Calculated properties

Q: What does HSE06 give for orthorhombic MoZrTa$_{2}$Si$_{2}$ (#42)?
A: The density of electronic states g(E) within roughly 0.2 eV on either side of the Fermi level is 0.439 states/eV per atom.